Computed values

A neutral missing copper atom (v(Cu)) in Ir2NiCu2Al3 (#35) (32-atom cell, μi = μi(pure element)) was studied in GGA-PBEsol, where its energy of formation equals 1.13 eV.

A neutral missing scandium atom (v(Sc)) in Sc2Se (#164) (27-atom cell, Se-rich growth conditions) was studied in PET-OMat-S (machine-learned potential), where its energy of formation equals 0.18 eV.

A neutral missing strontium atom (v(Sr)) in SrPd4Ag (#216) (24-atom cell, μi = μi(pure element)) was studied in PET-MAD-S 1.6 (machine-learned potential), where its energy of formation equals 4.20 eV.

A neutral missing rubidium atom (v(Rb)) in CsRbMg2Bi2 (#99) (24-atom cell, μi = μi(pure element)) was studied in PBEsol+D3(BJ) (remark: doubtful: it includes the strain energy of another functional's geometry), where its energy of formation equals 2.08 eV.